Calculated properties

Within optB88-vdW on rev-vdW-DF2 geometries, an ordered monolayer of the thiol C6HF5S (R-SH → RS* + ½ H2, R = pentafluorophenyl) on clean Ni(111) (2-molecule cell, 3.85 molecules/nm²) (remark: not checked against measurements; uncertain by about 0.2 μB) is found to have a change in the ferromagnetic slab's spin moment on coating of -0.4 μB per molecule.